Computed values

dimerized (100) surface of Si₀.₅Ge₀.₅ with (2×1) periodicity and one chlorine atom adsorbed on each dimer atom, surface Cl atom (bonded to In of the adsorbate; 1.5 Å above the adsorbate-free surface's top heavy atom) beside reacted InMe3 (split into CH3ClIn (with Cl from the slab, on Si) and C2H6 (with no bond to the surface)), surface coverage 0.82 nm⁻² by r2SCAN+rVV10 (remark: one random arrangement of the alloy; other products may be lower) => bond length Cl-In (to the adsorbate) 2.37 Å